| Formula | Functional | Remark | log10 of the backward rate constant in site⁻¹ s⁻¹ at 300 °C and unit coverages |
|---|---|---|---|
| surface reaction Al(CH3)3F(ads) + MoOF3(ads) → Al(CH3)2F(ads) + MoO(CH3)F3(ads) on Mo(110) | harmonic transition-state theory on r2SCAN+rVV10//rev-vdW-DF2 | the same calculation in rev-vdW-DF2 missed its lab check on barriers; a pose with a barely broken bond is lower; only an estimate, as no saddle converged; further bonds break past the saddle | 7.2 |